With DFT (r2SCAN), we obtain for ordered Rb0.5Li0.5AcO2 [Cmcm, no. 63] a computed band gap of 3.51 eV.

With hybrid DFT (HSE06), we obtain for K2InGaBr4 [P2/m] a computed band gap of 3.31 eV.